Compound  System  Functional  Shortest Ni–Al bond length between adsorbate and surface [Å]  Shortest adsorbate-surface Ni-Ni bond length [Å]  Shortest O–Al bond length between adsorbate and surface [Å]  Length of the longest C-C bond within the adsorbed species [Å]  max. Ni-O bond length (adsorbate) [Å]  max. C-O bond length (adsorbate) [Å]
Ni(acac) adsorbed on Al/Ni-terminated NiAl(110)  acac: acetylacetonate  rev-vdW-DF2  2.36  2.38  1.90  1.51  2.04  1.31